Simulation summary

Ga₃Co₇ (C2/m) by SevenNet-l3i5 (machine-learned potential) → average volume per atom 11.7 Å^3/atom